First-principles data

With r2SCAN+rVV10, we obtain for a surface Ga atom (bonded to 3 O, and to F of the adsorbate; 1.3 Å below the adsorbate-free surface's top heavy atom) beside reacted F2 (split into F (on Ga and Zn) and F (on Ga)) on a-InGaZnO4 with OH coverage of 6.9 nm⁻² (adsorbed at a surface density of 0.86 × 10¹⁴ per cm²) (remark: one small patch, and a learned potential made the glass; the surface is metastable, as it has a lower form; other products may be lower) a smallest bonded Ga–O distance of 1.87 Å, a largest bond length d(Ga–O) of 1.89 Å and an interatomic distance of the Ga-F bond (substrate to adsorbate) of 1.78 Å.